First-principles data

[r²SCAN] Rb2NaP (space group P63/mmc), (10-10) surface, 13.7 Å film: γ_surf = 0.45 J/m2
[HISS] NiPt2Fe3 (space group P4/mmm): net magnetic moment μ = 1.85 μ_B/atom
[r²SCAN] Nb6CP2(110) surface (space group C2/m), slab thickness = 9.5 Å: DOS within ~0.2 eV of E_F = 0.692 states/eV per atom
[LDA] HfMo2O8 (hafnium molybdate) (space group P-3m1): calculated band gap = 3.27 eV
[r²SCAN] Pt5Ir4(100) surface (space group I4/mmm), slab thickness = 12.4 Å: average nearest-neighbor distance = 2.647 Å, distance between the top and bottom atomic planes of the slab = 10.81 Å, minimum distance between any two atoms = 2.532 Å
[r²SCAN] Ga2YSb (space group P4/mmm), Ge on the Sb site (GeSb), 1/8 substitution: DOS within ~0.4 eV of E_F = 0.363 states/eV per atom
[r²SCAN] PtPdLu2Si2 (space group Pc): volume per atom = 19.2 A^3/atom
[r2SCAN+rVV10] HfSeH2 (space group R-3m), nanosheet, 3-layer: E_vac − E_VBM = 5.78 eV
[vdW-DF3-opt1] Ir4In2CaGe4 (space group I-42m): calculated band gap = 0.00 eV
[HSE12] BiSn5Mg6 (space group C2/m): DOS within ~0.4 eV of E_F = 0.343 states/eV per atom
[LDA] Al4NPAs2 (space group Pmm2), O on the N site (ON), 1/4 substitution: ΔE_sub = -2.31 eV
[PBEsol] Sc2Zn2O5 (space group R3m), neutral Zn-on-Sc antisite (5-fold site), 36-atom cell (remark: doubtful: the moment doesn't fit the electron count, so bands are partly filled on this k-mesh): net spin magnetic moment per cell = 0.813 Bohr magnetons, max. atomic spin moment m_s = 0.140 Bohr magnetons